Simulation summary

[r2SCAN meta-GGA] Hf2Nb2C2PN (I4/mmm) (remark: doubtful: the cell and its end members may not have kept one structure): mixing energy relative to HfNbCN and HfNbCP in the P4/mmm structure = 56.10 meV per atom